Calculated properties

Compound  Space group  System  Functional  Remark  Result
(110) surface of tantalum carrying 3.3 Br per nm² on the terrace  -  etch step *TaBr3 + *Br → TaBr4(g) (the Ta is an adatom, and takes Br from the terrace), 1.23 nm² supercell  transition-state theory on r2SCAN+rVV10  not checked against measurements; a lower path may exist; a structure isn't fully relaxed; its electronic state is in doubt; the products lie above the transition state; the saddle may be that of another motion  log10 k for crossing the barrier at 25 °C (k in s⁻¹) 0.3; log10 k for crossing the barrier at 250 °C (k in s⁻¹) 5.7; log10 k for crossing the barrier at 600 °C (k in s⁻¹) 8.6
reduced-density amorphous InGaZnO4 (ρ = 5.24 g cm⁻³)  -  O atom (bonded to 2 In and 1 Zn; 3.95 Å from the defect) at interstitial H (charge -1; as a hydroxyl; nearest metals Zn at 2.4 Å, Zn at 2.4 Å, Ga at 2.7 Å, In at 3.0 Å and Zn at 3.4 Å)  DFT (r2SCAN)  not checked against measurements; a learned potential made the glass; metals trap two of the electrons, and in HSE06 such forms are almost never as stable as charge +1; includes a lasting rearrangement of the glass; without the cell's charged background, about 0.2 eV higher per unit of positive charge; with the core hole its sign may differ  initial-state O 1s binding energy relative to the average for oxygen in the defect-free film -0.47 eV; initial-state O 1s core-level binding energy shift relative to the same atom in the defect-free structure -0.25 eV
Nb4O5  P42/nmc, no. 137  -  RPBE//rev-vdW-DF2  not checked against measurements; open d shells are described poorly without a U  harmonic-phonon reaction enthalpy for formation from solid Nb and O2 gas (298 K, 1 bar) -1.962 eV atom⁻¹
CoCl2(10-14)  -  reaction Co* + 2 Cl* + 2 CO(g) → Co vacancy + CoCl2(CO)2(g) at a top Co atom (originally bonded to 5 Cl), 1.49 nm² cell  ωB97M-V//r2SCAN+rVV10  not checked against measurements; another spin state is close in energy  ΔE_overall per atom removed 2.30 eV
TiSi2  Fddd, no. 70  freestanding 0.43 nm (001) film, cell axes a, b, c in order of increasing length, atomic layers: 2, temperature: 300 K, transport direction: [1-10]  DFT (r2SCAN)  not checked against measurements  G_ball/W 4.56 G₀/nm; ballistic conductance normalised to cross-sectional area 0.830 ×10¹⁵ S/m²; ballistic G/A as a fraction of the bulk value 1.33; relative conductivity σ/σ_bulk (constant-τ approximation, same τ for both) 0.903
w-GaN:Y with Y at 16.7% of cation sites  -  (0001) monodomain film, in-plane biaxial strain +1%, a single quasi-random Ga40Y8N48 configuration  DFT-PBEsol  not checked against measurements  C11 264 GPa; C12 117 GPa; C13 105 GPa; C33 252 GPa; C44 76 GPa
O-vacancy defect in a-In-Ga-Zn-O of metal composition In:Ga:Zn = 2:3:1 (atomic)  -  S2 (174-atom structural model)  DFT (r2SCAN)  a learned potential made the glass; not checked against measurements  mean energy over all O sites relative to the most stable form found, charge +2, each only locally relaxed 2.05 eV; spread (standard deviation) of the site energies over all O sites in charge state +2, each locally relaxed 0.79 eV
Ia-3 phase of In2O3 in which tungsten substitutes for 6.25% of the indium atoms (1.9×10²¹ dopants per cm³)  -  neutral impurity under periodic boundary conditions, site surrounded by 6 O, site-symmetry group 2, cell held at the undoped r2SCAN lattice, without spin-orbit coupling  HSE06 on r2SCAN geometries  not checked against measurements; another form is close in energy, and other methods may prefer it  EF − EC 1.700 eV
α-quartz SiO2  -  C_O–C_Si complex, charge +1, spin 1/2, about C1 symmetry, nucleus: C with 2 O at 1.28 Å and 1 C at 1.45 Å, part of the defect, 1.45 Å from the atom with the most spin  PBEsol on HSE06 geometries  -  ¹³C Fermi contact term a -11.7 MHz; axial component b of the carbon-13 hyperfine tensor (A∥ = a + 2b) 10.3 MHz; spin-up minus spin-down electron count in the atom's Voronoi cell 0.112 electrons
Si(001)-2x1:Cl containing one Ge atom in the subsurface position right below the reaction site  -  reaction H(g) + Cl* → HCl(g) (abstraction by a radical) at a surface Si atom, 2.36 nm² supercell  HSE06-D3(BJ)//r2SCAN+rVV10 with a ωB97M-V cluster correction  r2SCAN+rVV10 missed its lab check on barriers  transition-state energy relative to the adsorbed state 0.52 eV; ΔETS with reactants at infinite separation as reference 0.54 eV; reverse activation energy from the adsorbed products 1.02 eV; maximum uphill energy along the full pathway through desorption, from any state to any later one 0.54 eV
CaHfO3 in its perovskite form  -  coherent (001) layer, biaxial misfit strain um = 0%, Pnma phase, pseudo-cubic axes ordered a ≤ b  DFT-PBEsol  not checked against measurements; functionals give different space groups  length of lattice vector a 3.974 Å; length of lattice vector b 3.974 Å; c 3.978 Å; V/f.u. 62.79 Å3; average bond angle at anions shared by neighboring octahedra 145.8 °; greatest deviation of any interaxial angle from 90° 1.9 °
B2H6 adsorbed on the clean AlN(10-10) surface  -  adsorbed as the whole molecule, 1.08 per square nanometre  HSE06-D3//r2SCAN+rVV10  not checked against measurements; at best metastable, as a reacted form is lower in r2SCAN+rVV10  adsorption energy (negative if bound) -0.97 eV
amorphous In-Ga-Zn oxide (In:Ga:Zn = 2:1:1)  -  O atom (bonded to 4 In; 3.69 Å from the defect) at an O vacancy (charge 0; the missing O was bonded to 4 In; nearest metals In at 1.9 Å, In at 2.2 Å, In at 2.6 Å, In at 2.7 Å and Zn at 3.2 Å)  LAK on r2SCAN geometries  such values missed their lab check; a learned potential made the glass  C_Q(¹⁷O) -1.24 MHz
porous organosilicate glass (SiCOH) with two methyl groups to three Si (modelled as Si27C18O45H54)  -  reaction Si-O + HCl → Si-Cl + H-O of one molecule with one Si-O bond, at one 1.64 Å bond picked for a low transition state, with the attacked Si bonded to 3 O and 1 C, and the leaving O to 2 Si at an angle of 133° to the bond, at the transition state  r2SCAN+rVV10  the glass is a bond-switching model; a higher saddle may lie on the way  leaving-group distance d(Si–O_lg) at the attacked Si 1.83 Å; r(Si_attacked–Cl_molecule) 2.43 Å; distance d(Cl–H) between the molecule's Cl and the H being transferred 2.00 Å; r(leaving O···transferred H) 1.00 Å
reaction [CH3][N]1[Si]2[N]([CH3])[C]12[CH3]* → cyclo[C(CH3)N(CH3)SiN(CH3)]* on Ru(10-11)  -  -  rev-vdW-DF2  not checked against measurements; a bond is so stretched that an adsorbate may be little more than its pieces  energy change of the surface reaction, each species adsorbed on its own 0.00 eV
a-HfO2/a-Al2O3 stack  -  Hf atom (bonded to 6 O at 1.98 to 2.65 Å and 1 Al at 2.90 Å; 1.8 Å from the defect's centre; 0.3 Å into the amorphous HfO2 from the interface) at an O vacancy (charge 0; 0.5 Å into the amorphous Al2O3 from the interface) in a stack  r2SCAN ΔSCF on HSE06 geometries  atoms' shifts narrowly missed their lab check; one small model of the interface; the frozen core made Hf's shifts 21% too large in test molecules  Hf 4f core-level shift relative to the same atom in the defect-free structure -0.61 eV
amorphous sp²-bonded BN  -  -  DD-PBE0 on r2SCAN+rVV10 cells  the glass is a bond-switching model  calculated bandgap including band-tail states 4.33 eV
Ge_Se in free-standing monolayer 2H-MoSe2  -  -  rev-vdW-DF2  such values missed their lab check  ε(-/2-) − Ev 1.75 eV; Ec − ε(-/2-) -0.26 eV; Fermi-level position of the -1/-2 charge-state transition, with the vacuum level as zero -3.78 eV
O-vacancy defect in an a-Ga-Zn-O film composition of Ga:Zn = 2:1 (atomic)  -  sample #3 (168 atoms), Fermi level at the CBM, relative to ½O2  hybrid DFT (HSE06)  a learned potential made the glass; not checked against measurements  E_f + Em (lowest formation energy, long-range migration barrier), q = +2 4.94 eV
monoclinic HfO2  P21/c, no. 14  P_Hf, q = +1, P displaced from the lattice site, without electron-phonon scattering, isotropic average  HSE06 (partly with r2SCAN force constants) + T-matrix and Boltzmann transport  the same calculation in r2SCAN missed its lab check on dopants that give free carriers; the defect's scattering is probably a little low; the host's anharmonic force constants fit less well than usual  defect concentration at which κ_latt(300 K) is 10% below its defect-free value 1.7e+19 cm⁻³; defect concentration at which κ_latt(300 K) is 50% below its defect-free value 2.6e+20 cm⁻³
interstitial proton attached to O at the 180° domain wall lying in the (100) plane of the polar o-phase (Pca2₁) of Hf0.5Zr0.5O2  -  with the tetragonal pattern reversed and the polar layers in register, cations ordered in planes that alternate along c, charge +1, defect at (0.25, 0.75, 0.25) of the non-polar parent's cell, 3-fold O site, one defect per 51 Å² of wall, wall moving with oxygen crossing the cation plane  HSE06 on r2SCAN+rVV10 geometries  not checked against measurements  domain-wall motion barrier without the defect, for the same wall area 0.106 eV
gaseous RuFCl3⁻  -  quartet, anion of: trichlorofluororuthenium  B2GP-PLYP-D3(BJ)//ωB97X-D3(BJ)  -  quartet-to-sextet electronic energy change 0.40 eV
amorphous mixed oxide of indium, gallium and zinc in the atomic proportions 5:1:6  -  O atom (bonded to 2 In, 1 Ga and 1 Zn at 1.89 to 2.33 Å), defect-free quenched configuration #3  LAK on r2SCAN geometries  such values missed their lab check; a learned potential made the glass  C_Q(¹⁷O) 2.39 MHz
polar Pca2₁ phase of HfO2 with 12.5 cat.% Al and compensating vacancies on 3.12% of O sites, the Al filling adjacent cation planes perpendicular to b in turn  -  stress: 0, cell: Hf28Al4O62, polarization switching: homogeneous, path: via tetragonal  DFT-PBEsol  not checked against measurements; the tetragonal structure is distorted  ferroelectric switching energy barrier 71.6 meV per formula unit; energy of the polarization-reversed state with respect to the starting state, for a fixed dopant arrangement 47.2 meV per formula unit; c-axis spontaneous polarization, half the polarization change on switching 42.5 μC cm⁻²